Calculated properties

Pb$_{4}$ZnS$_{3}$Se$_{2}$ (space group I4mm) was studied in DFT (PBEsol) (remark: doubtful: the gap is so narrow that the bands may be inverted), where its electron effective mass equals 0.21 m0. Within HSE06 hybrid DFT, RbErS2 (space group R-3m) (+2% uniaxial strain along [1-100]) is found to have a magnetic moment of 0.8 Bohr magnetons per atom.